Crystal	Functional	Remark	Spacing [Å]
B-type pentoxide-structured Ta₂O₅(111)–Sb(0001) interface	r2SCAN+rVV10	-	2.45
Hf-terminated orthorhombic perovskite-structured SrHfO₃(101)–Ir(001) interface	r2SCAN+rVV10	-	2.09
Pt(111) on LiYF4(101) (scheelite structure)	r2SCAN+rVV10	-	2.28
niobium monoxide-structured NbO(110)–Ti(0001) interface	r2SCAN+rVV10	-	1.50
caesium chloride-structured RuSi(110)–Be(0001) interface	r2SCAN+rVV10	-	1.93
orthorhombic perovskite-structured CaTiO₃(001)–Na(110) interface	r2SCAN+rVV10	-	1.51
Bi(0001) on AlF3(11−20) (rhombohedral trifluoride structure)	r2SCAN+rVV10	-	1.99
ZrO₂(001) (baddeleyite type)–Al(111) interface	r2SCAN+rVV10	-	1.73
rutile-structured ZnF₂(100)–W(110) interface	r2SCAN+rVV10	the interface didn't stay intact	1.41
rock salt-structured NbN(110)–Ga(010) interface	r2SCAN+rVV10	-	2.13
δ-MoN-structured MoN(10−11)–Ta(110) interface	r2SCAN+rVV10	-	1.62
wolframite-structured MgWO₄(−111)–Tl(0001) interface	r2SCAN+rVV10	-	2.11
scheelite-structured BaWO₄(001)–Ni(001) interface	r2SCAN+rVV10	-	1.66
fluorite-structured BaF₂(110)–TiAl(101) interface	r2SCAN+rVV10	-	2.11
rock salt-structured LiF(110)–Ag(111) interface	r2SCAN+rVV10	-	2.65
wurtzite-structured ZnO(10−10)–Au(111) interface	r2SCAN+rVV10	-	2.33